beta-gallium(III) oxide, nitrogen interstitial defect, charge 0, spin 1/2, about C1 symmetry, nucleus: Ga with 1 N at 1.94 Å and 5 O at 1.95 to 2.15 Å, 1.94 Å from the atom with the most spin | HSE06 | e²qQ/h for ⁶⁹Ga -26.7 MHz | quadrupolar asymmetry parameter η<sub>Q</sub> 0.52 | Voronoi atomic spin population ρ -0.002 electrons | s-orbital spin population in the atom's PAW sphere -0.006 electrons | local p-channel spin population (PAW-sphere projection) -0.006 electrons | d-orbital spin population in the atom's PAW sphere 0.003 electrons
niobium metal (Nb) (Im-3m), [110] tensile deformation with full transverse and shear relaxation | r2SCAN (remark: the structure may change to another form before the highest stress; past the first instability in r2SCAN) | lateral strain in the [001] direction at 30% elongation -5.9 % | lateral strain in the [001] direction at 32.5% elongation -6.4 % | lateral strain in the [001] direction at 35% elongation -6.8 % | lateral strain in the [001] direction at 37.5% elongation -7.2 % | lateral strain in the [001] direction at 40% elongation -7.4 % | lateral strain in the [001] direction at 42.5% elongation -7.7 %